Computed values

* Cs2GeCl5Br (I4mm): GGA-PBEsol ΔH$_f$ -1.48 eV atom⁻¹
* SrHfO$_3$ (strontium hafnium oxide) (R$\bar{3}$c, rhombohedral): HSE06 theoretical band gap 5.75 eV; vs measured: SrHfO3 (cubic perovskite, Pm-3m): band gap 6.1 eV
* C7H4Br2S (P21/m): rVV10 ΔH$_f$ 0.03 eV atom⁻¹
* AgW$_4$ (I4/m, tetragonal): HSE06 min. optical phonon freq. at Γ (imag. as negative) 121.0 1/cm
* Nb2WMo6 (C2/m): GGA-PBEsol theoretical band gap 0.00 eV
* Ni2Mo3O8 (P63mc): MS-PBEl (remark: doubtful: a label or description may not fit the structure that was computed) magnetic moment per atom 0.31 μB/atom
* Bi$_2$Sc$_6$SbS$_3$ (C2/m, monoclinic): N12 density of electronic states g(E) within roughly 0.4 eV on either side of the Fermi level 0.539 states/eV per atom
* MoBaAsO$_6$ (P$\bar{3}$1c, trigonal): GGA-PBEsol magnetic moment per atom 0.02 μB/atom